Calculated properties

r2SCAN+rVV10 predicts that Cs2OsO4Cl2 (space group P-4) has a crystal density of 3.82 g/cm^3, an energy relative to competing phases of 63 meV atom⁻¹ and an atomisation energy per atom of 4.23 eV per atom.
r2SCAN+rVV10 predicts that trigonal SbTeI (space group P3m1) has a crystal density of 5.72 g/cm^3, an energy relative to competing phases of -28 meV atom⁻¹ and an atomisation energy per atom of 2.51 eV per atom. As measured, SbTeI (orthorhombic) has a density of 5.96 g/cm³ (X-ray density).
r2SCAN+rVV10 predicts that orthorhombic CuTe2Cl (space group Pcca) has a crystal density of 5.54 g/cm^3, an energy relative to competing phases of -46 meV atom⁻¹ and an atomisation energy per atom of 2.99 eV per atom.
r2SCAN+rVV10 gives NaLuTe2 (space group I41/amd) a crystal density of 6.39 g/cm^3, an energy relative to competing phases of 57 meV atom⁻¹ and an atomisation energy per atom of 4.12 eV per atom.
r2SCAN gives monoclinic VOF (space group P2_1/c) a crystal density of 4.41 g/cm^3, an energy relative to competing phases of 40 meV atom⁻¹, an atomisation energy per atom of 5.73 eV per atom and a DOS at EF of 0.31 per eV per atom. In experiments on VOF (rutile, P42/mnm), the density is 4.46 g/cm³ (directly observed density).
r2SCAN gives ThCoIn (space group Pnma) (no spin) a crystal density of 10.68 g/cm^3, an atomisation energy per atom of 4.62 eV per atom and a DOS at EF of 0.702 per eV per atom.
PBE predicts that hexagonal RbCrTe3 (space group P6_3/mmc) has a crystal density of 5.09 g/cm^3, an energy relative to competing phases of 81 meV atom⁻¹, an atomisation energy per atom of 2.82 eV per atom and a DOS at EF of 0.74 per eV per atom.
r2SCAN+U predicts that LiFe(SeO3)2 (space group I-42d) has a crystal density of 3.68 g/cm^3 and an energy relative to competing phases of -25 meV atom⁻¹.
r2SCAN+U predicts that CrO3 (space group Ama2) (no spin) has a crystal density of 2.82 g/cm^3. Experiment gives CrO3 (Ama2) a density of 2.8 g/cm³.
r2SCAN predicts that tetragonal Be4ReN5 (space group I-4) has a crystal density of 5.58 g/cm^3, an energy relative to competing phases of 43 meV atom⁻¹ and an atomisation energy per atom of 5.45 eV per atom.
PBE predicts that orthorhombic HfGeTe4 (space group Cmc2_1) has a crystal density of 6.58 g/cm^3, an energy relative to competing phases of -7 meV atom⁻¹ and an atomisation energy per atom of 3.76 eV per atom. In the lab, HfGeTe4 (Cmc21) shows a density of 7.35 g/cm³ (orthorhombic, 113 K, X-ray density).
r2SCAN+rVV10 predicts that triclinic MgSO3·5H2O (space group P1) (nonmagnetic calculation) has a crystal density of 1.95 g/cm^3 and an atomisation energy per atom of 3.86 eV per atom.
r2SCAN+U+rVV10 predicts that tetragonal Tl2WCl6 (space group P4/mnc) has a crystal density of 5.67 g/cm^3 and an energy relative to competing phases of -67 meV atom⁻¹.
r2SCAN+rVV10 gives InTeF7 (space group P-1) a crystal density of 4.56 g/cm^3, an energy relative to competing phases of 67 meV atom⁻¹ and an atomisation energy per atom of 3.72 eV per atom.
r2SCAN gives orthorhombic Ba4CrO5 (space group Cmcm) a crystal density of 5.79 g/cm^3, an energy relative to competing phases of 20 meV atom⁻¹ and an atomisation energy per atom of 5.20 eV per atom.
PBE predicts that VAlB (space group Cmcm) has a crystal density of 4.46 g/cm^3, an energy relative to competing phases of 43 meV atom⁻¹, an atomisation energy per atom of 5.56 eV per atom and a DOS at EF of 0.64 per eV per atom.
r2SCAN gives KNi2SnAs (space group P3m1) a crystal density of 5.19 g/cm^3, an atomisation energy per atom of 3.44 eV per atom and a DOS at EF of 0.364 per eV per atom.
PBE gives orthorhombic K2MoRe2As3 (space group Amm2) a crystal density of 6.44 g/cm^3, an energy relative to competing phases of -46 meV atom⁻¹, an atomisation energy per atom of 4.43 eV per atom and a DOS at EF of 0.16 per eV per atom.
r2SCAN predicts that monoclinic CaLuPd6Ge (space group P2_1/m) has a crystal density of 9.69 g/cm^3, an energy relative to competing phases of 8 meV atom⁻¹, an atomisation energy per atom of 4.67 eV per atom and a DOS at EF of 0.26 per eV per atom.
r2SCAN+rVV10 gives triclinic Bi2OCl2F2 (space group P-1) a crystal density of 6.61 g/cm^3 and an atomisation energy per atom of 3.61 eV per atom.
PBE gives tetragonal GdPaO4 (space group P4/mmm) a crystal density of 9.40 g/cm^3, an energy relative to competing phases of 3 meV atom⁻¹ and an atomisation energy per atom of 7.52 eV per atom.
r2SCAN gives tetragonal ScHf4N5 (space group I4/m) a crystal density of 11.95 g/cm^3, an atomisation energy per atom of 7.33 eV per atom and a DOS at EF of 0.27 per eV per atom.
r2SCAN predicts that cubic Zr6Fe6Co16Al (space group Fm-3m) has a crystal density of 7.94 g/cm^3, an energy relative to competing phases of 34 meV atom⁻¹, an atomisation energy per atom of 5.12 eV per atom and a DOS at EF of 0.73 per eV per atom.
r2SCAN predicts that LiScPb (space group P63/mmc) has a crystal density of 6.88 g/cm^3, an atomisation energy per atom of 3.35 eV per atom and a DOS at EF of 0.282 per eV per atom.